Computed values

Bi on the W site (next to 4 S and 2 Se) in monoclinic W₂S₃Se in C2/m, No. 12 (sublattice concentration 1/8) was studied in r²SCAN+rVV10 (remark: doubtful: it includes the strain energy of another functional's geometry), where its substitution energy equals 6.3 eV.